Crystal; Case; Theory; Remark; ZPE(TS) − ZPE(adsorbed state) [eV]; Zero-point vibrational energy (ZPVE) correction to the TS energy, relative to the separated reactants [eV]
α-cristobalite SiO₂(101) with 4.9 Q3 silanols (single Si-OH) per nm²; "reaction O-Ta(NMe2)4* + NH3 → O-Ta(NH2)(NMe2)3* + HNMe2 (co-reactant's ligand exchange; following O-H* + Ta(NMe2)5 → O-Ta(NMe2)4* + HNMe2; the grafted Ta is bonded to one O of the surface), surface supercell of 1.63 nm²"; r2SCAN+rVV10; the saddle may be that of another motion; -0.05; 0.08